Simulation summary

formula & system & method & remark & A$_{iso}$(⁶⁹Ga) [MHz] & b(⁶⁹Ga) (axial hf term, A∥ = a + 2b) [MHz] \\
\hline
GaN (gallium nitride) & gallium-site aluminum paired with gallium-site calcium (Al$_\text{Ga}$–Ca$_\text{Ga}$), charge +1, spin 1, about C1 symmetry, nucleus: Ga with 4 N at 1.92 to 1.96 Å, 4.05 Å from the atom with the most spin & DD-PBE0 on HSE06 geometries & the isotropic part lacks core polarization & -48.3 & 1.16 \\